Calculated properties

| crystal | system | theory | remark | log₁₀ of the net reaction rate per surface site (s⁻¹) at 150 °C, side reactions ignored | log₁₀ of the net reaction rate per surface site (s⁻¹) at 250 °C, side reactions ignored | log₁₀ of the net reaction rate per surface site (s⁻¹) at 350 °C, side reactions ignored |
|---|---|---|---|---|---|---|
| TiN(100) (clean surface) | reaction Ru(EtCp)2 → C14H17Ru* + H* (by C-H scission, on the surface's metal atoms; Ru(EtCp)2 = bis(ethylcyclopentadienyl)ruthenium) at a full inhibitor layer of (dimethylamino)dimethyl(octyl)silane (bound by SiMe2(nOct)(NMe2) → SiC12H28N* + ½ H2; 1.1 per nm²), less one molecule per cell,, 1.78 nm² cell, gas at 10 Pa | transition-state theory on optB88-vdW//r²SCAN+rVV10 | not checked against measurements; assumes that the H is carried off; its electronic state is in doubt; with estimated vibrations | -3.0 | -1.5 | -1.4 |
| amorphous SiO2 with 4.1×10¹⁴ OH/cm² | reaction O-H* + HfCp(NMe2)3 → O-Hf(C5H5)(NMe2)2* + HNMe2 (HfCp(NMe2)3 = (cyclopentadienyl)tris(dimethylamido)hafnium) at a full inhibitor layer of (dimethylamino)dimethyl(octyl)silane (bound by SiMe2(nOct)(NMe2) + H* → SiC10H23* + C2H7N; 2.8 per nm²), less one molecule per cell,, 1.45 nm² cell, gas at 10 Pa | transition-state theory on ωB97M-V//r²SCAN+rVV10 | not checked against measurements; an unconfirmed saddle; one patch of a glass that a learned potential made; the reference layer relaxed to a lower form; the separated products may be too high; the slab has a lower form; with estimated vibrations | -5.1 | -5.3 | -5.4 |
| bare W(110) surface | reaction Hf(NMe2)4 → C8H23HfN4* + H* (by C-H scission; Hf(NMe2)4 = tetrakis(dimethylamido)hafnium) at a full inhibitor layer of diethyl disulfide (bound by Et2S2 → 2 C2H5S*; 2.7 per nm²), less one molecule per cell,, 1.48 nm² cell, gas at 10 Pa | transition-state theory on r²SCAN+rVV10 | not checked against measurements; an unconfirmed saddle; assumes that the H is carried off; with estimated vibrations | -1.9 | -2.8 | -3.4 |
| bare Cu(111) | reaction Hf(NMe2)4 → C8H23HfN4* + H* (by C-H scission; Hf(NMe2)4 = tetrakis(dimethylamido)hafnium) at a full inhibitor layer of octylphosphonic acid (bound by OctPO3H2 → PC8H18O3* + ½ H2; 5.4 per nm²), less one molecule per cell,, 1.48 nm² cell, gas at 10 Pa | transition-state theory on rev-vdW-DF2//r²SCAN+rVV10 | not checked against measurements; from a constrained structure, not a true saddle; the final products' energy is unknown; the inhibitors move aside, over an unknown barrier; the reference layer relaxed to a lower form; with estimated vibrations | -61.6 | -50.8 | -43.5 |
| bare Ru(0001) surface | reaction HfCp(NMe2)3 → Hf(C5H5)(NMe2)2* + NMe2* (HfCp(NMe2)3 = (cyclopentadienyl)tris(dimethylamido)hafnium) at a full inhibitor layer of octylphosphonic acid (bound by OctPO3H2 → PC8H18O3* + ½ H2; 5.7 per nm²), less one molecule per cell,, 1.57 nm² cell, gas at 10 Pa | transition-state theory on optB88-vdW//r²SCAN+rVV10 | not checked against measurements; a surface atom is drawn up, over an unknown barrier; from a constrained structure, not a true saddle; the final products' energy is unknown; the reference layer relaxed to a lower form; with estimated vibrations | -88.0 | -72.5 | -62.0 |
| hydroxylated monoclinic HfO2(-111) surface with 2.3 terminal and 2.3 bridging OH groups per nm² | reaction Ru(tmm)(CO)3 → RuC7H6O3* (in which the surface's O-H bond parts; Ru(tmm)(CO)3 = tricarbonyl(trimethylenemethane)ruthenium) at a full inhibitor layer of (dimethylamino)trimethylsilane (bound by SiMe3(NMe2) + H* → SiC3H9* + C2H7N; 3.1 per nm²), 1.31 nm² cell, gas at 10 Pa | transition-state theory on rev-vdW-DF2//r²SCAN+rVV10 | not checked against measurements; a higher saddle may lie on the way; other bonds change too; the product can fall back, so it assumes a further step that takes 1 s; with estimated vibrations | -52.4 | -45.3 | -40.4 |